crystal & symmetry & system & functional & remark & result & measured \\
\hline
C$_{3}$In$_{3}$Sc & P6$_{3}$/mmc, No. 194 & - & DFT (PBE) & - & computed band gap 0.3 eV & - \\
NbO$_{5}$Ta & Pm, No. 6 & +1.5% [001] uniaxial strain, lateral dimensions fixed & DFT (PBE) & - & mean distance to the nearest neighbour 1.936 Å; shortest distance from Nb to its first shell of neighbours 1.882 Å; longest distance from Nb to its first shell of neighbours 2.330 Å & - \\
Co$_{5}$Re$_{3}$ & Pmm2, No. 25 & - & DFT (PBEsol) & - & density 14.76 g/cm³; mean distance to the nearest neighbour 2.490 Å; lattice constant a 2.608 Å; lattice constant b 4.131 Å; lattice constant c 8.915 Å; mean distance from the Co site to its 12 nearest neighbours 2.550 Å & - \\
LaLi & Pm-3m & - & DFT (PBEsol) & without LO-TO splitting & highest zone-center phonon frequency 311 cm⁻¹ & - \\
HZO (HfZrO$_{4}$) & Pmmn, No. 59 & (001) plane strained biaxially by +1.5% & DFT (r2SCAN) & - & computed band gap 4.5 eV & - \\
CGeSn$_{2}$ & P3m1, No. 156 & - & PET-MAD-S 1.6 (machine-learned potential) & - & lowest optical phonon at the zone centre (negative if imaginary) 64.53 cm⁻¹ & - \\
Mo$_{3}$NbS$_{8}$ & P$\bar{6}$m2, No. 187 & (0001) plane strained biaxially by -3% & PBE+D3(BJ) & - & lattice constant a 3.089 Å; lattice constant c 24.22 Å; density 5.286 g/cm³; mean distance to the nearest neighbour 2.395 Å; shortest distance from Nb to its first shell of neighbours 2.424 Å; longest distance from Nb to its first shell of neighbours 2.424 Å & - \\
LaRhPb3 & I4mm & - & WC & - & density of states within about 0.2 eV of the Fermi level 0.385 states/eV per atom & - \\
Cd$_{4}$SSe$_{2}$Te & Pm, No. 6 & - & hybrid DFT (HSE06) & - & computed smallest direct gap 1.391 eV & - \\
HfTe3 & - & sheet & DFT (PBE) & doubtful: the k-mesh, or the interpolation on it, may be too coarse & work function 5.0 eV & - \\
Ni20B6Sn3 & Fm-3m & +1.5% uniaxial strain along [111] & DFT (PBEsol) & doubtful & net magnetic moment 0.0 μB per atom & - \\
tetragonal zirconium trialuminide & - & pressure: 8 GPa & DFT (r2SCAN) & - & lattice constant a 3.917 Å; lattice constant c 16.83 Å; density 4.429 g/cm³; mean distance to the nearest neighbour 2.771 Å; shortest distance from Al to its first shell of neighbours 2.769 Å; longest distance from Al to its first shell of neighbours 2.949 Å & ZrAl3 (D0_23, I4/mmm) at ambient pressure: a = 4.01, c = 17.3 Å; ZrAl3 (tetragonal, I4/mmm) at ambient pressure: density 4.1 g/cm³ \\
K6NbVSe8 & R3 & - & PET-MAD-S 1.6 (machine-learned potential) & - & formation energy -1.3 eV per atom & - \\
C$_{2}$NbTa & P4/mmm, No. 123 & - & DFT (r2SCAN) & - & volume 11 Å³ per atom & - \\
CuO$_{6}$Pb$_{2}$Te & I4/m, No. 87 & (001) plane strained biaxially by +1% & r2SCAN+rVV10 & - & volume 13 Å³ per atom & - \\
Cl$_{4}$CuGa & Cmmm, No. 65 & - & GW (G0W0@PBEsol) & - & computed band gap 1.0 eV & - \\